First-principles data

Calculations on As_Si in β-silicon carbide (charge +1, no free-carrier scattering, 1e20 defects/cm³) with PBEsol (partly with r2SCAN force constants) + T-matrix and Boltzmann transport (remark: the same calculation in r2SCAN missed its lab check on dopants that give free carriers; the defect's scattering is probably a little low; may not be converged in the phonon mesh) yield a drop in κ_lat at T = 300 K of 49 % and an added lattice thermal resistivity Δ(1/κ_L) at 300 K of 2.0 m K/kW.
With PBEsol (partly with r2SCAN force constants) + T-matrix and Boltzmann transport, we obtain for a Bi substitutional on Al in wurtzite aluminum nitride (defects of charge +2 at 1×10²⁰ cm⁻³, no scattering by free electrons or holes, mean over crystal directions) (remark: the same calculation in r2SCAN missed its lab check on dopants that give free carriers; the defect's scattering is probably a little low; from a small supercell, whose images affect the defect strongly) a drop in κ_lat at T = 300 K of 69 % and an added lattice thermal resistivity Δ(1/κ_L) at 300 K of 7.1 m K/kW.